Computed values

When the (101) face of Co-Pd-Al compound CoPd4Al5 in P4/mmm, No. 123 (film thickness 5.8 Å) is calculated with HSE06 hybrid DFT (remark: doubtful: it includes the strain energy of another functional's geometry), the E_surf is 1.89 J/m^2. We ran HSE12s on the (110) surface of CoPd3 in P4/mmm (7.6 Å film) (remark: doubtful: it includes the strain energy of another functional's geometry) and found that its E_surf is 1.47 J/m^2.